Q: What does DFT-HSE06 give for MgHgSi2As4 [Fmm2] (remark: doubtful: it includes the strain energy of another functional's geometry)?
A: The configurational energy (I-4 ordering taken as zero) is 94.68 meV/atom.

Task: estimate the RPA@r2SCAN result for Cu2AlBS4 [Fmm2].
Answer: configurational energy (I-4 ordering taken as zero) 39.95 meV/atom

Q: What does r2SCAN+D3(BJ) give for MgCdGe2As4 [C2] (chemically ordered, C2) (remark: doubtful: it includes the strain energy of another functional's geometry)?
A: The configurational energy (I-4 ordering taken as zero) is 1.021 meV/atom.

Task: estimate the DFT-PBEsol result for BeHgGe2P4 [Ama2].
Answer: configurational energy (I-4 ordering taken as zero) 21.55 meV/atom